First-principles data

At the r2SCAN+rVV10 level, AgIn$_4$GaSe$_8$ in P$\bar{4}$2m shows an in-plane electron effective mass m*$_{ab}$ of 0.14 m_0 and a conduction-band effective mass along c of 0.18 m_0.
According to r²SCAN, Ca$_3$OSe$_2$ in C2/c has an electron DOS effective mass of 1.3 m_0, a N$_C$ (300 K) of 3.9e+19 cm^-3, a splitting between the lowest and second-lowest conduction bands of 0.09 eV, a hole eff. mass of 1.5 m_0, a density-of-states mass m$_d$* for holes of 2.4 m_0 and a N$_V$ (300 K) of 9.3e+19 cm^-3.